r2SCAN predicts that the (101) surface of titanium nitride (Ti4N5) in I4/m (N-terminated, with Ti, N and Ti beneath) has a workfunction of 3.90 eV.